Calculated properties

RuPtAl2 (Pmmm), P4/mmm order with 33% unlike pairs by mBEEF (remark: doubtful: it includes the strain energy of another functional's geometry) → energy relative to the P4/mmm ordering with 67% unlike pairs 38.09 meV per atom
Sc2IrCo (Fm-3m) by optPBE-vdW (remark: doubtful: it includes the strain energy of another functional's geometry) → energy relative to the P4/mmm ordering with 67% unlike pairs -17.94 meV per atom
Fe2AlGe (I4/mmm) by vdW-DF2 (remark: doubtful: it includes the strain energy of another functional's geometry) → energy relative to the P4/mmm ordering with 67% unlike pairs -11.98 meV per atom